{"compound": "K₂HgSnBr₆", "space_group": "P4/mmm, no. 123", "method": "GGA-PBE", "formation energy from the elements [eV atom⁻¹]": -1.1}
{"compound": "WMoSe2Te2", "space_group": "P-6m2", "system": "+2% uniaxial strain along [11-20]", "method": "rev-vdW-DF2", "strain energy [meV/atom]": 3.889, "σ (uniaxial, tension positive) [GPa]": 2.705}